Relaxed structures from a DFT study of these cases:
- bulk polar (Pca21) Hf0.5Zr0.5O2; ordered alloy, stress-free
- bulk fcc Pt; stress-free
- a shorted capacitor of polar (Pca21) Hf0.5Zr0.5O2 (111) between Pt(111) electrodes; 6 cation planes thick, ordered alloy, fcc Pt strained to fit the film, abrupt single-domain model

They can include metastable forms, forms that only their symmetry keeps from distorting, and reference structures, such as a clean host or a free molecule. Many lattices were held, and may come from another functional. Learned potentials proposed many of the starting structures, and made any amorphous part.

A periodic stack of film and electrode (12 Hf, 2 N, 46 O, 35 Pt and 12 Zr atoms), relaxed in r2SCAN+rVV10 with its third lattice vector free:
107
Lattice="-3.4862 6.227 0 -7.2698 0 0 1.7455 -2.5355 30.1428" pbc="T T T"
Zr -5.42 2.919 0.009
Hf -1.922 2.978 0.166
O -3.664 1.744 0.543
O -9.278 5.059 0.931
O -7.242 2.778 1
O -0.854 0.135 1.703
O -4.851 3.444 1.992
O -7.076 5.963 2.121
O -2.115 2.947 2.308
O -5.718 0.901 2.801
Hf -3.774 1.758 2.777
Zr -7.515 1.842 2.882
Zr -8.914 5.002 3
Hf -5.403 5.09 3.078
O -7.176 3.853 3.536
O -1.976 0.941 3.821
O -3.47 4.839 3.898
O -4.324 2.253 4.674
O -8.33 5.573 4.992
O -7.065 1.862 5.095
O -5.591 5.068 5.22
O -1.931 3.032 5.714
Hf -7.251 3.884 5.743
Zr -3.74 3.957 5.841
Zr -1.642 0.907 5.926
Hf -5.397 0.99 6.035
O 0.078 -0.257 6.471
O -5.456 3.082 6.787
O -3.449 0.74 6.858
O -7.814 4.376 7.637
O -1.051 1.477 7.926
O -3.274 3.983 8.041
O -5.587 0.963 8.17
Hf 0.018 -0.218 8.682
O -5.413 5.153 8.673
Zr -3.737 -0.148 8.794
Zr -5.119 3.031 8.889
Hf -8.879 3.111 8.991
O -3.399 1.864 9.423
O -8.946 5.206 9.747
O -6.93 2.87 9.814
O -0.547 0.277 10.573
O -4.528 3.602 10.884
O -3.276 -0.135 10.992
O -1.797 3.094 11.129
O -5.408 1.042 11.622
Hf -3.462 1.902 11.644
Zr -7.225 1.963 11.738
Zr -8.596 5.154 11.842
Hf -1.61 -0.987 11.936
O -6.877 3.984 12.402
O -1.673 1.094 12.678
O -3.141 5.036 12.773
O -3.991 2.372 13.52
O -4.457 -0.467 13.869
O -6.798 1.96 13.902
O -1.827 -0.975 14.064
O -8.883 3.23 14.514
Hf -6.965 4.006 14.585
Zr -3.45 4.15 14.691
Zr -1.358 1.04 14.783
Hf -5.152 1.121 14.88
N -6.903 -0.057 15.462
O -5.19 3.211 15.467
N -3.124 1.137 16.138
Pt 0.503 -0.968 17.338
Pt -7.689 4.316 17.274
Pt -7.229 1.677 17.437
Pt -2.533 2.624 17.449
Pt -2.088 -0.12 17.468
Pt -4.648 0.775 17.541
Pt -5.161 3.457 17.529
Pt -2.478 4.173 19.759
Pt -3.629 -1.145 19.93
Pt -1.035 -0.279 19.938
Pt -5.708 0.599 19.921
Pt -7.723 2.413 19.933
Pt -3.082 1.526 19.987
Pt -5.107 3.297 20.036
Pt 0.089 -1.058 22.311
Pt -4.575 -0.169 22.312
Pt -6.611 1.618 22.316
Pt -8.645 3.386 22.276
Pt -1.935 0.7 22.405
Pt -3.961 2.485 22.366
Pt -6.023 4.28 22.381
Pt 1.169 -1.88 24.651
Pt -3.494 -0.997 24.725
Pt -5.516 0.787 24.676
Pt -7.54 2.555 24.702
Pt -4.93 3.457 24.707
Pt -0.859 -0.123 24.842
Pt -2.886 1.666 24.757
Pt -6.474 1.781 27.041
Pt -8.49 3.596 27.044
Pt -4.407 0.005 27.117
Pt -3.859 2.663 27.104
Pt -2.39 -1.796 27.197
Pt 0.208 -0.915 27.168
Pt -1.814 0.893 27.203
O -6.39 1.71 29.05
O 0.416 -1.186 29.246
O -1.838 1.367 29.355
O -4.131 -1.607 29.676
O -4.004 2.507 29.904
Hf -2.046 3.398 29.954
Zr -5.872 3.422 30.115

A periodic stack of film and electrode (12 Hf, 2 N, 46 O, 35 Pt and 12 Zr atoms), relaxed in r2SCAN+rVV10 with its third lattice vector free:
107
Lattice="-3.4862 6.227 0 -7.2698 0 0 -0.474 3.673 29.8415" pbc="T T T"
Zr -3.875 0.048 0.011
Hf -9.025 3.264 0.134
O -3.398 1.992 0.521
O -7.103 2.983 0.903
O -8.944 5.303 0.888
O -0.642 0.397 1.707
O -4.732 3.652 2.033
O -6.88 6.273 2.179
O -1.94 3.222 2.265
O -5.544 1.157 2.778
Hf -3.592 2.047 2.812
Zr -7.327 2.127 2.884
Zr -8.732 5.282 3.011
Hf -5.219 5.35 3.075
O -7.012 4.124 3.512
O -1.755 1.225 3.818
O -3.286 5.079 3.885
O -4.13 2.498 4.693
O -8.153 5.839 4.986
O -6.869 2.136 5.084
O -5.412 5.329 5.201
O -1.749 3.3 5.703
Hf -7.073 4.151 5.749
Zr -1.463 1.177 5.935
Zr -3.561 4.223 5.856
Hf -5.22 1.251 6.056
O -3.227 6.236 6.464
O -5.279 3.345 6.781
O -3.268 1.001 6.858
O -7.635 4.638 7.633
O -0.858 1.751 7.915
O -3.09 4.241 8.025
O -5.406 1.222 8.178
O -5.232 5.426 8.626
Hf -3.296 6.269 8.697
Zr -7.044 6.334 8.812
Zr -4.945 3.302 8.894
Hf -1.43 3.374 8.996
O -3.213 2.125 9.421
O -8.78 5.458 9.742
O -6.753 3.14 9.815
O -3.879 6.778 10.575
O -4.312 3.91 10.821
O -6.573 6.333 10.972
O -1.609 3.344 11.134
Hf -3.29 2.159 11.617
O -8.72 7.537 11.584
Zr -7.061 2.213 11.747
Zr -8.416 5.399 11.847
Hf -4.896 5.479 11.981
O -6.648 4.231 12.397
O -5.037 7.577 12.709
O -2.947 5.337 12.78
O -3.98 2.822 13.388
O -7.68 6.062 13.754
O -6.64 2.215 13.896
O -5.063 5.496 14.149
O -1.404 3.554 14.409
Hf -6.782 4.295 14.581
Zr -3.268 4.284 14.762
Zr -4.588 7.519 14.803
Hf -8.413 7.62 14.764
O -2.761 6.365 15.292
O -5.105 3.392 15.538
O -6.496 7.952 15.465
Pt -7.325 5.023 17.234
Pt -0.635 2.387 17.408
Pt -9.372 6.773 17.407
Pt -2.661 4.171 17.538
Pt -4.725 5.951 17.51
Pt -6.728 7.7 17.512
Pt -5.304 3.293 17.583
Pt -7.85 6.562 19.739
Pt -9.866 8.33 19.845
Pt -3.763 3.004 19.89
Pt -1.134 3.905 19.872
Pt -5.823 4.791 19.859
Pt -3.186 5.674 19.924
Pt -5.203 7.465 19.882
Pt -2.205 2.771 22.222
Pt -6.857 3.638 22.172
Pt -4.229 4.554 22.218
Pt -8.878 5.447 22.233
Pt -6.281 6.317 22.154
Pt -3.66 7.223 22.24
Pt -8.295 8.094 22.213
Pt -5.296 3.417 24.478
Pt -7.336 5.218 24.509
Pt -6.755 7.831 24.544
Pt -2.698 4.269 24.591
Pt -4.651 6.089 24.574
Pt -9.334 6.951 24.592
Pt -4.113 8.781 24.59
Pt -5.892 4.949 26.744
Pt -5.235 7.56 26.844
Pt -9.913 8.489 26.816
Pt -7.264 9.422 26.892
Pt -1.176 3.984 26.959
Pt -3.224 5.822 27.06
Pt -7.636 6.749 27.561
N -8.483 8.435 28.24
N -1.666 5.398 28.39
O -6.106 4.847 29.317
O -3.902 7.939 29.386
Hf -0.537 3.662 29.691
Zr -5.696 6.895 29.818
O -6.069 9.008 29.75
